DFT results

## triclinic CuAgAl2S2Se2 (P1, #1)
DFT (LDA) results
formation energy: -0.75 eV per atom